First-principles data

TiNbSi2 (space group Immm), As substituting for Si, under +0.5% of biaxial strain in the (001) plane (on the ordered crystal's own axes), 10% As; PBEsol; lattice constant a: 3.554 Å; lattice constant b: 4.497 Å; lattice constant c: 7.461 Å; mean distance from the doped site to its 12 nearest neighbours: 2.859 Å; change in volume per atom: -0.076 %
ordered Ga0.5Al0.5As (space group P3m1), substitutional Ge impurity at the Al site, -0.8% (0001) epitaxial strain, dopant fraction 1/9; PBEsol; lattice constant a: 3.979 Å; lattice constant c: 6.647 Å; mean distance from the doped site to its 4 nearest neighbours: 2.493 Å; change in volume per atom: 0.309 %
CdHgZnS3 (space group Cm), Cl substituting for S (next to 3 Cd and 1 Hg), 1 in 18; r²SCAN; lattice constant a: 13.42 Å; lattice constant b: 4.036 Å; lattice constant c: 11.68 Å; mean distance from the doped site to its 4 nearest neighbours: 2.791 Å; change in volume per atom: 1.789 %
barium cobalt iron arsenide (BaCoFeAs2) (space group I-4m2); PBEsol; lattice constant a: 3.860 Å; lattice constant c: 12.71 Å; density: 7.049 g/cm³; mean distance to the nearest neighbour: 2.504 Å; shortest distance between two atoms: 2.294 Å
β-beryllium monoxide, substitutional Zn impurity at the Be site, 1 in every 16 substituted; r²SCAN; lattice constant a: 4.673 Å; lattice constant c: 2.724 Å; mean distance from the doped site to its 4 nearest neighbours: 1.897 Å; change in volume per atom: 4.148 %
titanium chromium nitride (TiCrN2) (space group P4/mmm); PBE; lattice constant a: 2.976 Å; lattice constant c: 4.179 Å; density: 5.737 g/cm³; mean distance to the nearest neighbour: 2.089 Å; shortest distance between two atoms: 2.089 Å
CoNi3Si8 (space group Pm-3m), Sn substituting for Si, 1 in 16; PBE; lattice constant a: 5.472 Å; mean distance from the doped site to its 4 nearest neighbours: 2.468 Å; change in volume per atom: 3.754 %
ordered MoS1.5Se0.25Te0.25 (space group P3m1), substitutional P impurity at the S site (site 5 of 6), 1 in every 18 substituted; PBE+D3(BJ); lattice constant a: 3.209 Å; lattice constant c: 24.42 Å; mean distance from the doped site to its 3 nearest neighbours: 2.430 Å; change in volume per atom: -0.642 %
TiS2 (space group P-3m1), As substituting for S, 1 in 18; PBE+D3(BJ); lattice constant a: 3.357 Å; lattice constant c: 5.470 Å; mean distance from the doped site to its 3 nearest neighbours: 2.573 Å; change in volume per atom: -0.874 %
iron trigallide (space group P42/mnm); PBEsol; lattice constant a: 6.202 Å; lattice constant c: 6.480 Å; density: 7.061 g/cm³; mean distance to the nearest neighbour: 2.357 Å; shortest distance between two atoms: 2.344 Å [observed: a = 6.263, c = 6.556 Å (tP16)]
MgZn (space group P63/mmc); PBE; lattice constant a: 5.302 Å; lattice constant c: 8.984 Å
zinc-blende aluminum monophosphide; PBE; lattice constant a: 5.506 Å [observed: a = 5.46 Å (cubic)]